DFT results

[ωB97M-V//ωB97X-D3(BJ)] electron-induced dipolar dissociation of gaseous HfHCl₂ into H⁻ and HfCl₂⁺ (remark: not checked against measurements): thermochemical threshold energy at 0 K = 9.82 eV
[r²SCAN-D4//ωB97X-D3(BJ)] gas-phase dissociative electron attachment e⁻ + BH2(NEtMe) → BH2⁻ + NEtMe (remark: not checked against measurements; a ground state's spin is unsure): thermochemical threshold energy at 0 K = 4.79 eV
[ωB97M-V//ωB97X-D3(BJ)] gas-phase ion-pair formation e⁻ + Co(EtCp)2 → Co(EtCp)⁺ + EtCp⁻ + e⁻ (remark: not checked against measurements): thermochemical threshold energy at 0 K = 8.48 eV
[B2GP-PLYP-D3(BJ)//ωB97X-D3(BJ)] gas-phase dissociative ionization e⁻ + n-Si4H10 → SiH3SiH2SiH2SiH2 + H⁺ + 2 e⁻, parent molecule: tetrasilane (remark: not checked against measurements): thermochemical threshold energy at 0 K = 17.24 eV
[CCSD(T)//ωB97X-D3(BJ)] the gas-phase dissociative electron attachment e⁻ + TiF(OH) → Ti(OH)⁻ + F (remark: not checked against measurements): thermochemical threshold energy at 0 K = 5.87 eV
[PBE0-D3(BJ)//ωB97X-D3(BJ)] reaction SnOI₂(g) + e⁻ → SnOI⁺(g, rearranged) + I⁻(g) + e⁻ (remark: not checked against measurements): thermochemical threshold energy at 0 K = 6.53 eV
[B2GP-PLYP-D3(BJ)//ωB97X-D3(BJ)] electron-induced heterolysis MoCl(NH₂) → MoCl⁺ + NH₂⁻ in the gas phase (remark: not checked against measurements): thermochemical threshold energy at 0 K = 10.81 eV
[r²SCAN-D4//ωB97X-D3(BJ)] gas-phase dissociative ionization e⁻ + IrCp(CO)(NCMe) → IrCp(CO) + MeCN⁺ + 2 e⁻, NCMe: acetonitrile (remark: not checked against measurements; a ground state's spin is unsure): thermochemical threshold energy at 0 K = 13.36 eV